Simulation summary

zinc-blende cadmium telluride, Cl_Te–As_Te, charge 0, atom: Cd with 1 As at 2.54 Å and 2 Te at 2.82 Å, 2.5 Å from the defect / r2SCAN ΔSCF (remark: such values missed their lab check, which had only other elements) / Cd 3d core-level shift relative to the perfect crystal 0.01 eV / initial-state contribution to the Cd 3d core-level shift relative to the perfect crystal -0.05 eV / screening contribution to the Cd 3d binding-energy shift with respect to the pristine crystal 0.06 eV